DFT results

We ran transition-state theory on r2SCAN+rVV10 on a Cl adatom on Ir(111) (remark: this method missed its lab check on barriers) and found that its single-path hopping rate in the most favorable direction at 25 °C is 1e+10 s⁻¹, its single-path hopping rate in the most favorable direction at 100 °C is 3.3e+10 s⁻¹ and its single-path hopping rate in the most favorable direction at 250 °C is 1.3e+11 s⁻¹.
We ran r2SCAN-D4/SMD//B3LYP-D4 on HF-induced splitting of Si(OSiH3)F2-OSiH3 (SiO2 model cluster) at its Si–O bond under aqueous conditions (1 further explicit water, etchant at 1 mol/L, associative path) (remark: this method missed its lab check; in ωB97M-V/SMD it lies below a neighboring minimum, so is no barrier from that side) and found that its ΔG‡(TS1) vs. separated reactants (Si–F formation + H transfer, 25 °C) is 39.3 kJ/mol.
When the gas-phase reaction Si(CH3)3(OCH3) + SiH(OSiH3)3 → Si(CH3)3(Si(OSiH3)3) + CH3OH (second reactant: a molecular model of a hydride; surface modeled: silica) is calculated with transition-state theory with Eckart tunneling on r2SCAN-D4//ωB97X-D3(BJ) (remark: not checked against measurements), the base-10 logarithm of the limiting high-pressure rate constant k∞ in cm³ molecule⁻¹ s⁻¹ at 100 °C is -52.8, the base-10 logarithm of the limiting high-pressure rate constant k∞ in cm³ molecule⁻¹ s⁻¹ at 200 °C is -45.0, the base-10 logarithm of the limiting high-pressure rate constant k∞ in cm³ molecule⁻¹ s⁻¹ at 300 °C is -39.8 and the base-10 logarithm of the limiting high-pressure rate constant k∞ in cm³ molecule⁻¹ s⁻¹ at 400 °C is -36.2.
We ran a mean-field microkinetic model on rev-vdW-DF2 (worse than guessing on published processes) on thermal ALD of Mo on Mo(321) using MoO2Br2 and O2 (doses: 10 Pa for 2 s then 100 Pa for 10 s, with 5 s purges) (remark: this model missed its lab check; every site acts as a step edge in the model; saturation is unsure, as dense layers rebuild the surface; no growth of Mo, with solid MoO2 favoured; that may be false, as this functional puts deposition too far uphill) and found that its net growth per cycle (GPC) of Mo at 100 °C is 0.00 atoms/nm², its net growth per cycle (GPC) of Mo at 200 °C is 0.00 atoms/nm², its net growth per cycle (GPC) of Mo at 300 °C is 0.00 atoms/nm² and its net growth per cycle (GPC) of Mo at 400 °C is 0.00 atoms/nm².
We ran r2SCAN+rVV10 on a freestanding Hf0.5Zr0.5O2 membrane with (001) faces and 4 cation layers, derived from the polar oIII polymorph (Pca2_1) (c-axis polarization, alternating hafnium and zirconium planes, uptake of 2 H2O per face, negative face gaining 1 H⁺ from the positive face, both per 26 Å² cell) (remark: the same calculation in HSE06 missed its lab check; sensitive to the arrangement of H; the k-mesh can miss a band edge) and found that its depth of the bulk valence band maximum below the vacuum level of the positive polar face is 6.08 eV and its E_vac − E_VBM(bulk) at the negative polar surface is 5.66 eV.
We ran transition-state theory on optB88-vdW//r2SCAN+rVV10 (no better than guessing on published processes) on the initial uptake of tetraisopropoxohafnium after the inhibitor (dimethylamino)trimethylsilane (100 Pa; a layer with a one-molecule gap in each cell wherever it stays) on clean Cu(111) vs. amorphous SiO2 with 4.1 OH/nm² (precursor pressure of 10 Pa) (remark: r2SCAN+rVV10 missed its lab check on sticking probabilities; first steps on ideal surfaces, not a film's selectivity; one patch of a glass that a learned potential made; the slab has a lower form; this approach missed its lab check on selectivity; uptake on Cu(111) may be too high; uptake on SiO2 is rough) and found that its orders of magnitude by which uptake on Cu(111) is faster than on SiO2 at 150 °C is 0.0.
We ran LDA on layered hexagonal (held flat) GaN with B on 4.17% of the cation sites (clamped to the wurtzite phase's (0001) plane at +2% biaxial strain, one quasi-random Ga46B2N48 cell) (remark: not checked against measurements) and found that its unit-cell dimension a is 3.189 angstrom and its cell length c is 4.909 angstrom.
When the gas-phase ion-pair formation e⁻ + GaEtCl → GaCl⁻ + C2H5⁺ + e⁻ is calculated with CCSD(T)//ωB97X-D3(BJ) (remark: not checked against measurements), the thermochemical reaction threshold ΔE(0 K) is 8.57 eV.
We ran PBE0-D3(BJ) on the gas-phase reaction GaH2(SiH3) → GaH(SiH3) + H (remark: not checked against measurements) and found that its reaction enthalpy for bond cleavage at 298 K is 313.6 kJ/mol and its reaction entropy ΔSr (298 K, 1 bar) is 111 J/(mol K).
When a surface Ru atom (bonded to H, 6 Al and 4 Ru; level with the adsorbate-free surface's top heavy atom) beside intact adsorbed AlEt3 on clean RuAl(110) (areal coverage of 1.00 per square nanometer) is calculated with r2SCAN+rVV10, the Ru–H bond length is 2.02 angstrom, the shortest Ru–Al bond length is 2.55 angstrom, the largest bond length d(Ru–Al) is 2.61 angstrom, the shortest Ru–Ru bond length is 2.96 angstrom and the longest Ru-Ru bond distance is 3.04 angstrom.
When Zr on Ru's site at the top of the slip by 1/3[-12-10] on (10-10) in Ru in P63/mmc is calculated with PBEsol on r2SCAN geometries (remark: not checked against measurements; the reference site may not be converged), the ΔE_seg (site adjacent to the fault plane, nearest position, negative = segregation favored) is -1.001 eV.
When [Pt(NH3)3(H2O)]2+ in water (singlet square-planar complex) is calculated with B3LYP-D4/C-PCM with no outer waters, the shortest bond length from Pt to ammonia is 2.032 Å, the longest bond length from Pt to ammonia is 2.068 Å and the r(Pt–O_water) is 2.091 angstrom.
When the reaction O-H* + HfCl4 → O-HfCl3* + HCl at a full inhibitor layer of 2,2,6,6-tetramethyl-3,5-heptanedione (enol) (bound by Hthd + OH* → C11H19O2* + H2O; 1.7 per nm²) on amorphous HfO2 with 6.7 OH per 100 Å² of surface (1.19 nm² slab cell, gas phase at 10 Pa) is calculated with transition-state theory on ωB97M-V//r2SCAN+rVV10 (remark: not checked against measurements; a surface atom is drawn up, over an unknown barrier; an unconfirmed saddle; one patch of a glass that a learned potential made; with estimated vibrations), the log10 of the net turnover frequency in s⁻¹ at 150 °C, neglecting competing reactions is -6.2, the log10 of the net turnover frequency in s⁻¹ at 250 °C, neglecting competing reactions is -5.3 and the log10 of the net turnover frequency in s⁻¹ at 350 °C, neglecting competing reactions is -4.6.
When the dissociative (e,2e) reaction of gas-phase PbF4 leading to neutral PbF3 and the F⁺ ion is calculated with B2GP-PLYP-D3(BJ)//ωB97X-D3(BJ) (remark: not checked against measurements), the thermochemical reaction threshold ΔE(0 K) is 20.33 eV.
We ran PBEsol ΔSCF on r2SCAN geometries on the H-vacancy pair (H_i–V_O) in anatase titania (charge +1, atom: O with 3 Ti at 1.85 to 2.01 Å, 3.8 Å from the defect) (remark: such values missed their lab check; the H fills the vacancy) and found that its O 1s core-level shift relative to the perfect crystal is 0.29 eV.
When bis(ethylcyclopentadienyl)ruthenium adsorbed on a full inhibitor layer of pyridine (bound by pyridine → C5H4N* + ½ H2; 4.5 per nm²), less one molecule per cell, on clean TiN(100) (1.78 nm² slab cell, gas phase at 10 Pa) is calculated with transition-state theory on r2SCAN+rVV10 (remark: not checked against measurements; its electronic state is in doubt; with estimated vibrations), the log10(equilibrium coverage) of the molecularly adsorbed species at 250 °C, as a fraction of sites and with reactions neglected is -8.8.
When the 8-formula-unit anatase TiO2 cell containing 2 Er_Ti and 1 oxygen vacancy (V_O) (most stable configuration found, fully relaxed cell, P1 symmetry, ideal anatase axes with a ≤ b) is calculated with LDA (remark: not checked against measurements; the anatase cell is probably only metastable; the anatase cell is partly reconstructed), the length of lattice vector a is 3.554 angstrom, the cell parameter along the b axis is 3.712 angstrom, the unit-cell dimension c is 10.458 angstrom, the formula unit volume Vfu is 34.36 Å3 and the maximum deviation from 90° of the angles between lattice vectors is 3.9 degrees.
When a Ru-on-vanadium substitution (Ru_V) in VN (vanadium mononitride) in No. 187 (chemical potentials bounded by the elemental phases or spontaneous vacancy formation, competing compounds not considered) is calculated with r2SCAN (remark: not checked against measurements), the dissolution energy of Ru from bulk Ru (V-rich) is 3.67 eV and the dissolution energy of Ru from bulk Ru (N-rich) is 0.96 eV.
When an O vacancy near the interface of HfO2/SiO2 on Si(001) (1.1 Å into the amorphous HfO2 from interface 2, the first interface of SiO2 with HfO2, total charge 0, reaction: the O vacancy + H2 → 2 H on its cations) is calculated with RPBE (remark: one path at one site in one model; the H2 is bound to the site; not checked against measurements), the FS energy referenced to the separated reactants, neutral site and gas-phase H2 is -1.33 eV.
When tetraisopropoxohafnium adsorbed on a full inhibitor layer of acetic acid (bound by AcOH + NH2* → C2H3O2* + NH3; 4.3 per nm²) on amorphous Si3N4 with 4.3 NH2 and 4.3 NH per nm² (1.16 nm² cell) is calculated with r2SCAN+rVV10 (remark: crowded by its periodic images; one patch of a glass that a learned potential made; the slab has a lower form), the minimum Hf(molecule)–O(inhibitor) distance is 2.39 angstrom, the Hf height of the precursor above the pristine layer's top heavy atom is 1.4 angstrom and the net Bader charge of the adsorbed molecule is 0.00 e.
We ran rev-vdW-DF2 on r2SCAN+rVV10 geometries on one Ne atom in Si27C18O45H54 model of porous organosilicate glass (SiCOH) with two methyls for every three silicon atoms (guest in the most stable position of one cell, its centre 3 Å from the nearest atom of the empty glass, nearest guest–host pair Ne–H at 2.99 Å) (remark: not checked against measurements; the glass is a bond-switching model) and found that its incorporation energy E_inc (free-gas reference, negative means bound) is -0.08 eV.
We ran r2SCAN on an As dangling bond (backed by two Ga) with added H near the interface of Al2O3 on As-terminated GaAs(001) (0.7 Å into the GaAs from interface 1, the upper As-terminated (001) face of GaAs against Al2O3) (remark: one site in one model; shallow levels aren't counted; a lower structure may be missing) and found that its sole stable charge state within the GaAs band gap is 0.00 e.
When one H2 molecule in hydrogenated amorphous silicon carbonitride (SiCN:H) with 21% H (modelled as Si46N32C26H28) (at one cell's bottleneck, in a ring of 6 Si, 3 C and 3 N atoms, centred 1.46 Å from the nearest atom of the undisturbed glass, closest contact H to H 1.81 Å, at the transition state) is calculated with r2SCAN+rVV10 (remark: the glass is a bond-switching model; for the intact gas, which may also react with the glass), the q_Bader(molecule) is -0.04 e, the length of the intramolecular bond (r_intra) is 0.740 angstrom, the greatest distance moved by any atom of the glass is 0.34 angstrom and the strain energy stored in the glass is 0.45 eV.
We ran ωB97M-V//ωB97X-D3(BJ) on the appearance of N⁺ from gas-phase BN under electron impact (co-products: B + 2 e⁻) (parent molecule: boron mononitride) (remark: not checked against measurements) and found that its thermochemical reaction threshold ΔE(0 K) is 19.09 eV.